DFT results

compound	symmetry	case	theory	remark	result
h-boron nitride	-	vacancy on the nitrogen sublattice paired with a carbon atom occupying a boron lattice site, at the measured lattice, charge 0, Cs symmetry, atom: the defect's C, with 2 N as neighbours	r²SCAN	-	bond angle θ(N-C-N) 115 °
amorphous Ga2O3	-	Ga atom (bonded to 5 O at 1.90 to 2.02 Å), defect-free, quenched sample 7	r2SCAN with semicore states	such values missed their lab check; a learned potential made the glass	quadrupole interaction constant C_Q of the ⁷¹Ga nucleus 15.0 MHz
a-InGaO (In:Ga = 1:5)	-	O atom (neighbours Ga at 1.77 Å (which has 4 O), Ga at 1.78 Å (4 O); 3.11 Å from the defect) at interstitial H (charge -1; as H on metal; nearest metals Ga at 1.5 Å, In at 2.5 Å, Ga at 2.8 Å, Ga at 2.9 Å and Ga at 3.2 Å)	r²SCAN	such values missed their lab check; a learned potential made the glass; usually not the lowest form at this charge	¹⁷O NMR quadrupolar coupling parameter C_Q -6.20 MHz; η (EFG) 0.46
wurtzite gallium nitride	P6_3mc	zinc atom occupying a gallium lattice site paired with a manganese atom occupying a gallium lattice site, charge 0, spin 3/2, about Cs symmetry, nucleus: Ga with 4 N at 1.91 to 2.00 Å, 3.2 Å from the atom with the most spin, mean of 2 alike	DD-PBE0 on HSE06 geometries	-	CQ(⁶⁹Ga) 16.8 MHz; net unpaired spin inside the atomic Voronoi polyhedron 0.010 electrons
an O vacancy with added 2 H near the interface of SiO2 on Si(001) (model 2)	-	0.8 Å into the Si from interface 1	HSE06	one site in one model; this method missed its lab check	A_iso(29Si) of the atom with the highest spin population, q = -1 -107.7 MHz
YAl3N4	Cm	potassium atom occupying an yttrium lattice site, an ordered alloy	r²SCAN	the spin is unsure; this charge state isn't settled	local magnetic moment on the K atom in charge state +3, within its PAW sphere 0.03 Bohr magnetons; local magnetic moment on the K atom in charge state +1, within its PAW sphere 0.07 Bohr magnetons; local magnetic moment on the K atom in charge state 0, within its PAW sphere 0.13 Bohr magnetons; local magnetic moment on the K atom in charge state -1, within its PAW sphere 0.07 Bohr magnetons
cubic yttrium oxide	-	fluorine atom occupying an oxygen lattice site paired with a fluorine atom occupying an oxygen lattice site, charge +1, spin 1/2, about C1 symmetry, nucleus: Y with 6 O at 2.28 to 2.33 Å, 3.89 Å from the atom with the most spin	PBEsol on HSE06 geometries	this charge is never the stable one	net unpaired spin inside the atomic Voronoi polyhedron 0.092 electrons
bond scission of adsorbed Rh(CH2CHCH2)3 that gives Rh(CH2CHCH2)2(CH2CHCH)* and H* on rhodium (111)	-	-	rev-vdW-DF2	this method missed its lab check; the barrier may be far too high, as the path may not begin at the reactant's lowest pose; it probably has a faster way to split	forward activation barrier from the adsorbed reactant 1.13 eV